Calculated properties

hydrogen-terminated silicon (111) surface with one H on each topmost atom, one impact of a neutral 50 eV Ar atom, incident along the normal, aimed at a point 0.1 Å from the highest Si atom, on a line that passes 0.10 Å from H 1.5 Å above the top and 0.10 Å from Si at the top, slab at 0 K, at the moment of the greatest force on the projectile; r²SCAN+rVV10 on r²SCAN geometries (remark: not checked against measurements; one trajectory, not a mean); system potential energy measured from that of the unperturbed target and the free projectile 12.71 eV
wurtzite GaN (P63mc), Sc on Ga's site next to a vacancy of Ga, charge -1, spin 1, about Cs symmetry, nucleus: Sc with 4 N at 1.97 to 2.16 Å, part of the defect, 4.56 Å from the atom with the most spin; DD-PBE0 on HSE06 geometries (remark: not checked against measurements; the sign means little, as η is near 1); nuclear quadrupole coupling constant of ⁴⁵Sc 23.4 MHz
α-cristobalite SiO2(101) with 4.9 single silanols per nm², loss peak (mostly the O-H stretch of weakly hydrogen-bonded OH bonded to Si) in the infrared difference spectrum (after less before, reacting groups only, field normal to the surface, 20 cm-1 line width) of the step O-Hf(C5H5)(NMe2)(OH)* + H2O → O-Hf(C5H5)(OH)2* + HNMe2 (earlier: HfCp(NMe2)3 binds at O-H and loses NMe2 as HNMe2, then H2O replaces the grafted group's NMe2 with OH, releasing HNMe2), 1.6 nm² cell; r²SCAN+rVV10 (remark: not checked against measurements; the product may have lower forms); lost infrared intensity, normalised to one cell and quoted for a single line of matching height 61 km/mol
gaseous BCl3(NHMe2), name: trichloro(dimethylamine)boron; binary-encounter-Bethe (BEB) theory on G0W0 levels//ωB97X-D3(BJ) (remark: this method missed its lab check); total electron ionization (EI) cross-section maximum 20.8 Å²
cubic diamond (C), substitutional Be adjacent to an interstitial H atom, charge 0, spin 1/2, about Cs symmetry, nucleus: C with 3 C at 1.50 to 1.51 Å, 1 H at 1.65 Å and 1 Be at 1.80 Å, with the most spin; HSE06 (remark: probably depends on the cell's size); smallest-magnitude principal component of the carbon-13 HFC tensor 25.5 MHz; middle principal component of the carbon-13 HFC tensor (ordered by magnitude) 25.6 MHz; principal ¹³C hyperfine coupling constant of largest magnitude 132 MHz; core-polarization correction to the ¹³C Fermi-contact hyperfine coupling -40.4 MHz
amorphous In-Zn oxide (In:Zn = 1:3), Zn atom (bonded to 4 O; 3.55 Å from the defect) at interstitial H (charge -1; as a hydroxyl; nearest metals Zn at 2.3 Å, Zn at 2.4 Å, Zn at 2.4 Å, In at 2.7 Å and Zn at 2.8 Å); HSE06 on r²SCAN geometries (remark: such values missed their lab check; a learned potential made the glass; it may ionize in a larger cell; metals trap two of the electrons, and in HSE06 such forms are almost never as stable as charge +1; includes a lasting rearrangement of the glass); C_Q(⁶⁷Zn) -23.0 MHz
the Σ9 (552)/(-1-12)[1-10] asymmetric tilt grain boundary in bcc Ta; PBEsol + Landauer transport (remark: the same calculation in r2SCAN missed its lab check; may depend on the cell's size); specific resistance (resistance × area) 1.10 fΩ m²; electron reflection coefficient R (mean), (552) side incidence 65.8 %; electron reflection coefficient R (mean), (-1-12) side incidence 66.2 %; area-normalized Landauer conductance 0.6010 ×10¹⁵ S/m²
IrAl (Pm-3m), Re on Al's site; PBEsol on r²SCAN geometries (remark: not checked against measurements); Re impurity formation energy, referenced to bulk Re and bulk Al 4.60 eV
amorphous 5:1:6 indium-gallium-zinc oxide, O atom (of those within 4 Å) whose 1s level changes most at interstitial H (charge -1); r²SCAN (remark: such values missed their lab check; a learned potential made the glass; some sites include a lasting rearrangement of the glass; most sites probably have a lower form); mean magnitude of the ¹⁷O quadrupolar coupling constant C_Q over 28 sites 3.19 MHz; minimum magnitude of the ¹⁷O quadrupolar coupling constant C_Q over 28 sites 1.14 MHz; highest absolute value of C_Q(¹⁷O) across 28 sites 5.50 MHz; SD (1σ) of abs(C_Q) for ¹⁷O over 28 sites 1.16 MHz; mean absolute ¹⁷O NQCC (C_Q) for the 5 sites with a first coordination shell of 1 In and 3 Zn 2.59 MHz
amorphous 3:2:1 indium-gallium-zinc oxide, O atom (of a hydroxyl; neighbours Ga at 1.93 Å (which has 5 O), In at 2.23 Å (6 O); H at 0.987 Å; 0.99 Å from the defect) at interstitial H (charge +1; as a hydroxyl; nearest metals Ga at 2.4 Å, In at 2.6 Å, Ga at 2.7 Å, Ga at 3.1 Å and Ga at 3.2 Å), 1 eV broadening, energy scale calibrated to ZnO's measured peak; r²SCAN with half a core hole (remark: such values missed their lab check; a learned potential made the glass; includes a lasting rearrangement of the glass); E_onset (O K-edge, σ = 0.25 Mb) 533.61 eV; E_centroid (O K-edge XAS, 528–548 eV) 540.04 eV; O K-edge XAS peak position (1st of 2 peaks) 536.1 eV; energy position of oxygen K-edge XANES peak 2 of 2 540.4 eV
reaction Ir(MeCp)(cod)* + H* → Ir(cod)* + MeCpH* on Ir(100), MeCpH: 1-methylcyclopentadiene, cod: 1,5-cyclooctadiene; optB88-vdW//rev-vdW-DF2 (remark: this method puts whole depositions too far uphill); ΔEr (each adsorbed species calculated separately) -3.34 eV
gaseous Nb(NtBu)F, name: (tert-butylimido)fluoroniobium; G0W0@ωB97X-D3(BJ)//ωB97X-D3(BJ) (remark: not checked against measurements); ionisation energy of occupied level 19, counted from the highest, degenerate levels grouped 26.5 eV; ionisation energy of occupied level 20, counted from the highest, degenerate levels grouped 34.3 eV
polar Pca2₁ phase of Hf₀.₅Zr₀.₅O₂ with 6.25 cat.% Sc and H on 3.12% of anion sites, stress-free, one quasi-random Hf15Zr15Sc2O62H2 cell, lowest unconstrained path found for polarization reversal in 32 formula units; r²SCAN+rVV10 (remark: not checked against measurements); energy barrier to polarisation reversal, ΔEb 49.1 meV per formula unit
W2N (I41/amd), free-standing 0.38 nm thick (101) film, 6 atomic layers, both faces W-terminated and cut 0.94 Å above the next N/W layer; r²SCAN; N(EF) 0.899 states/(eV atom)
single Ar atom inserted into amorphous WSi₂, in one cell, at the highest saddle of the easiest endless path, with nearby atoms W 2.59, Si 2.61, Si 2.62, Si 2.65, Si 2.70, W 3.21, W 3.32 Å away; r²SCAN (remark: a learned potential made the glass); Bader charge on Ar -0.19 e; partial atomic volume Ω_Ar (rough estimate) 35.0 Å³; maximum host-atom displacement (Si atom) 1.30 angstrom
Si–Si bond-breaking reaction of OH⁻ with SiH₃-SiH₃, a cluster model for silicon, in water, no further explicit waters, etchant at 1 mol/L, associative path; ωB97M-V/C-PCM//B3LYP-D4 (remark: this method missed its lab check; the change with temperature is unreliable; the vibrations don't confirm a saddle; with so few waters the barrier may be far off); log10 of the Eyring rate constant per bond (s⁻¹) at 80 °C and 1 M etchant 9.4